{"compound": "amorphous InGaZnO4 (cooled at 270 K/ps)", "system": "O atom (bonded to 3 Ga at 1.84 to 1.96 Å), defect-free, quenched sample 3", "method": "r2SCAN", "remark": "such values missed their lab check; a learned potential made the glass", "quadrupole coupling C_Q of ¹⁷O [MHz]": 6.61, "field-gradient asymmetry η": 0.26}